Computed values

crystal  symmetry  system  method  result
ordered HgTe0.5Se0.5  P-4m2, #115  -  DFT (r2SCAN)  volume 32.6 Å3/atom
LaTiSi2  Pmn21  (100) surface, 9.3 Å film  DFT (PBE)  density of states N(E) averaged over approximately EF ± 0.2 eV 0.783 states/eV per atom
2H-CuInO2  P63/mmc  (11-20) surface, 5.0 Å film  PBEsol+D3  electron affinity χ 4.40 eV
ordered AlP0.5As0.5(0 1 0) surface  Cm, #8  6.0 Å slab  DFT (PBE)  average nearest-neighbor distance 2.389 Å; distance between the top and bottom atomic planes of the slab 4.500 Å; min. internuclear distance 2.338 Å
SnGe3O8  Immm  -  DFT (PBE)  calculated maximum bandgap in the neighbourhood of the Fermi energy 1.230 eV; calculated occupied-unoccupied gap 1.230 eV
ZnAuHf4  C2/m, #12  -  PET-OMat-S (machine-learned potential)  compression modulus 117 GPa
InAl3P2Sb2(0 1 0) surface  Cm, #8  4.2 Å slab  DFT (PBE)  electron affinity χ 3.66 eV
Si7C  Cm, #8  -  PET-OMAD-S (machine-learned potential)  volume 17.6 Å3/atom